non-crystalline Al₂O₃ carrying 7.2 OH per nm² of surface, Si atom (bonded to 2 H and 2 N) of intact adsorbed SiH2(NMe2)2, coverage 0.90 per nm² | r²SCAN ΔSCF on r²SCAN+rVV10 geometries (remark: not checked against measurements; one small patch, and a learned potential made the glass; the surface is metastable, as it has a lower form) | core-level Si 2p3/2 binding-energy shift (relative to Si bonded to 2 H and 2 N in gaseous SiH2(NMe2)2): 0.43 eV | initial-state part of the Si 2p3/2 shift (relative to Si bonded to 2 H and 2 N in gaseous SiH2(NMe2)2): 1.38 eV | final-state (screening) part of the Si 2p3/2 shift (relative to Si bonded to 2 H and 2 N in gaseous SiH2(NMe2)2): -0.95 eV